Calculated properties

β-cristobalite SiO2 (I-42d), Nb substituting for Si, 1 in 16
functional: r2SCAN
remark: doubtful: two programs disagree under PBEsol
largest local magnetic moment (spin contribution): 0.534 μB